Simulation summary

ScCaCsF$_6$ in P$\bar{6}$, No. 174 by LDA → bulk modulus 97 GPa
Hf4PtS6Se4 in P3m1 by PET-MAD-S 1.6+D3(BJ) (machine-learned potential) → bulk modulus 37 GPa
Ti$_3$TeS$_5$ in Cm, No. 8 by rVV10 → bulk modulus 41 GPa
GaPdCaBa in R3m, No. 160 by PBEsol → bulk modulus 22 GPa
Hf2ZrTi3Nb3Ga3 in Cmm2 by PET-OMAD-S (machine-learned potential) → bulk modulus 116 GPa
GaCuPdMg in F$\bar{4}$3m, No. 216 by PBEsol → bulk modulus 121 GPa
AuScO$_2$ in R$\bar{3}$m, No. 166 by PBEsol → bulk modulus 151 GPa
PbF$_2$ in P4$_2$/mnm, No. 136 by PBEsol → bulk modulus 59 GPa; vs experiment: PbF2 (phase not stated): bulk modulus 60.5 GPa
ScWN3 in Pmc21 by PET-MAD-S 1.6 (machine-learned potential) → bulk modulus 170 GPa
AlGa3Sb3P in R3m by PET-OMat-S (machine-learned potential) → bulk modulus 51 GPa
Al$_8$La$_3$Ca in P3m1, No. 156 by PET-MAD-S 1.6 (machine-learned potential) → bulk modulus 55 GPa
Au$_4$ScY in C2/m, No. 12 by r2SCAN → bulk modulus 117 GPa
Zn$_2$Ir$_3$La in P6/mmm, No. 191 by PBEsol → bulk modulus 184 GPa
CoAuS$_2$ in R$\bar{3}$m, No. 166 by PBEsol → bulk modulus 127 GPa
LaHBrI in P6$_3$mc, No. 186 by vdW-DF3-opt1 → bulk modulus 25 GPa
CoAl4As4Se in R3m by PET-OMat-S (machine-learned potential) → bulk modulus 61 GPa
WSe3 in Im-3 by PET-OMAD-S (machine-learned potential) → bulk modulus 76 GPa
Tl$_2$Al$_3$P$_3$S$_3$ in Pm, No. 6 by PBEsol → bulk modulus 44 GPa
InCsH$_4$ in F$\bar{4}$3m, No. 216 by PET-OMAD-S (machine-learned potential) → bulk modulus 3 GPa
W4GeSi7 in Pmm2 by PBEsol → bulk modulus 227 GPa
Au$_4$Mg$_2$Se$_3$S$_5$ in P1, No. 1 by PBEsol → bulk modulus 65 GPa
GaCuPtMg in F$\bar{4}$3m, No. 216 by optPBE-vdW → bulk modulus 114 GPa
Rh2NiInB in P4/mmm by PBEsol → bulk modulus 210 GPa
CdPt$_2$Ru in P4/mmm, No. 123 by PBEsol → bulk modulus 223 GPa
WInO4 in Cmmm by vdW-DF-cx → bulk modulus 189 GPa
Ni$_2$AlCo$_2$ in C2/m, No. 12 by EAM (force field) → bulk modulus 130 GPa
Ni$_5$Pd in P$\bar{6}$m2, No. 187 by EAM (force field) → bulk modulus 150 GPa
PtFeSrP$_2$ in I$\bar{4}$m2, No. 119 by PBEsol → bulk modulus 98 GPa
Na$_2$KSbS$_2$Se$_2$ in Fmm2, No. 42 by PBEsol → bulk modulus 18 GPa
VGeSi in I4mm by PBEsol → bulk modulus 164 GPa
LiRbTeI$_6$ in P312, No. 149 by PBEsol → bulk modulus 9 GPa
Mg5Ni in P4/mmm by PBEsol → bulk modulus 47 GPa